First-principles data

DFT-PBE run on monoclinic As3 Ga2 In4 Sb3 [No. 8] finished: calculated Eg = 0.0 eV
SCAN run on orthorhombic O9 Pb3 Sn2 Zr1 [No. 38] (remark: doubtful: it includes the strain energy of another functional's geometry) finished: formation energy per atom = -2.0 eV/atom
DFT (r2SCAN) run on SnPtSSe3 [P3m1], neutral Pt-on-Se antisite (site 3 of 3), 24-atom cell finished: near-Fermi-level density of states (DOS, window half-width ≈ 0.4 eV) = 0.105 states/eV per atom
DFT (r2SCAN) run on orthorhombic Cu2 Ni1 [No. 71] finished: Fermi velocity averaged over the Fermi surface = 5.128 10⁵ m/s